FePO4 (P6422)
functional: r²SCAN+U shifted to the HSE06 gap
direct-transition absorption onset at α = 1 × 10⁴ cm⁻¹: 4.18 eV
calculated absorption threshold measured from the band-gap energy: 0.03 eV
direct-transition absorption onset at α = 10 × 10⁴ cm⁻¹: 4.32 eV
α_direct at λ = 589 nm: 0.00 per μm
limiting efficiency of a 0.5-micrometre-thick solar cell based on the direct absorption spectrum: 0.0 %

Nd3WO6(BO3) (P63)
functional: r²SCAN shifted to the HSE06 gap
remark: 4f levels left out
direct-transition absorption onset at α = 1 × 10⁴ cm⁻¹: 5.07 eV
calculated absorption threshold measured from the band-gap energy: 0.18 eV
direct-transition absorption onset at α = 10 × 10⁴ cm⁻¹: 5.41 eV
α_direct at λ = 589 nm: 0.00 per μm
limiting efficiency of a 0.5-micrometre-thick solar cell based on the direct absorption spectrum: 0.0 %

La6FeSn2S14 (P3)
functional: r²SCAN shifted to the HSE06 gap
direct-transition absorption onset at α = 1 × 10⁴ cm⁻¹: 3.49 eV
calculated absorption threshold measured from the band-gap energy: 0.85 eV
direct-transition absorption onset at α = 10 × 10⁴ cm⁻¹: 4.29 eV
α_direct at λ = 589 nm: 0.00 per μm
limiting efficiency of a 0.5-micrometre-thick solar cell based on the direct absorption spectrum: 1.3 %

barium magnesium hydride (Ba3MgH8) (P63mc)
functional: r²SCAN shifted to the HSE06 gap
direct-transition absorption onset at α = 1 × 10⁴ cm⁻¹: 4.01 eV
calculated absorption threshold measured from the band-gap energy: 0.38 eV
direct-transition absorption onset at α = 10 × 10⁴ cm⁻¹: 4.27 eV
α_direct at λ = 589 nm: 0.00 per μm
limiting efficiency of a 0.5-micrometre-thick solar cell based on the direct absorption spectrum: 0.0 %

KH3Se2O6 (Pbcn)
functional: r²SCAN+rVV10 shifted to the HSE06 gap
direct-transition absorption onset at α = 1 × 10⁴ cm⁻¹: 6.13 eV
calculated absorption threshold measured from the band-gap energy: 0.05 eV
direct-transition absorption onset at α = 10 × 10⁴ cm⁻¹: 6.30 eV
α_direct at λ = 589 nm: 0.00 per μm
limiting efficiency of a 0.5-micrometre-thick solar cell based on the direct absorption spectrum: 0.0 %

C5H7N3 (P212121)
functional: r²SCAN+rVV10 shifted to the HSE06 gap
direct-transition absorption onset at α = 1 × 10⁴ cm⁻¹: 4.39 eV
calculated absorption threshold measured from the band-gap energy: 0.09 eV
direct-transition absorption onset at α = 10 × 10⁴ cm⁻¹: 4.47 eV
α_direct at λ = 589 nm: 0.00 per μm
limiting efficiency of a 0.5-micrometre-thick solar cell based on the direct absorption spectrum: 0.0 %

HfNF (P21/c)
functional: r²SCAN shifted to the HSE06 gap
direct-transition absorption onset at α = 1 × 10⁴ cm⁻¹: 4.15 eV
calculated absorption threshold measured from the band-gap energy: 0.48 eV
direct-transition absorption onset at α = 10 × 10⁴ cm⁻¹: 4.30 eV
α_direct at λ = 589 nm: 0.00 per μm
limiting efficiency of a 0.5-micrometre-thick solar cell based on the direct absorption spectrum: 0.0 %

rubidium potassium yttrium chloride (RbK2YCl6) (R3)
functional: r²SCAN+rVV10 shifted to the HSE06 gap
direct-transition absorption onset at α = 1 × 10⁴ cm⁻¹: 6.84 eV
calculated absorption threshold measured from the band-gap energy: 0.06 eV
direct-transition absorption onset at α = 10 × 10⁴ cm⁻¹: 6.89 eV
α_direct at λ = 589 nm: 0.00 per μm
limiting efficiency of a 0.5-micrometre-thick solar cell based on the direct absorption spectrum: 0.0 %